First-principles data

[HISS+SOC] MgRb2HF3 (space group Immm): theoretical smallest direct gap = 7.253 eV, hole mass (harmonic mean over directions) = 2.325 m_e
[r2SCAN] Mg6CrNiO8 (space group P4/mmm), neutral Mg vacancy (site 1 of 3), 32-atom cell, from the pure elements: defect formation energy = 3.3 eV